## BaYBr4 (space group C2/c)
r²SCAN+rVV10 results
real part of the dielectric constant at a wavelength of 633 nm: 2.7
absorptive part ε_2 of the complex permittivity for 633 nm light: 0.53

## Hf6InGa (space group P4/mmm)
DFT-r2SCAN results
principal component of the electric field gradient at the indium site: 0.75 ×10²¹ V/m²
EFG asymmetry (In): 0.00
size of the In NMR quadrupolar coupling C_Q: 14.0 MHz
highest nuclear quadrupole resonance frequency of indium: 2.34 MHz
principal component of the electric field gradient at the gallium site: -0.60 ×10²¹ V/m²
EFG asymmetry (Ga): 0.00

## NiGaCr4Se8 (space group F-43m)
DFT-r2SCAN results
Bader partial charge averaged over Ni sites: 0.51 e
Bader partial charge averaged over Ga sites: 1.09 e
Bader partial charge averaged over Cr sites: 1.25 e
Bader partial charge averaged over Se sites: -0.83 e

## Cr2Ti5O13 (space group P-1)
r²SCAN+U results
Pugh's ductility index (B/G): 1.85
longitudinal elastic wave velocity (v_l): 8.96 km s⁻¹
transverse wave speed c_T: 5.03 km s⁻¹
average elastic wave velocity v_m: 5.59 km s⁻¹
T_D: 764 K
lower limit of lattice thermal conductivity: 2.2 W/mK

## Ti3NbFe2 (space group P4/mmm)
DFT-r2SCAN results
E_form: -0.12 eV per atom

## ScIrAl (space group Pnma)
DFT-r2SCAN results
imaginary part of the interband dielectric function at 3 eV: 14
imaginary part of the interband dielectric function at 5 eV: 9.7

## Sc3Ru2Sn (space group P4/mmm)
DFT-r2SCAN results
atomic volume: 18.2 Å³ per atom

## Ba2Pd6SnSb (space group C2/m)
DFT-r2SCAN results
elastic constant C11: 104 GPa
elastic constant C12: 54.4 GPa
elastic constant C13: 60.7 GPa
elastic constant C22: 98.8 GPa
elastic constant C23: 57.5 GPa
elastic constant C33: 107 GPa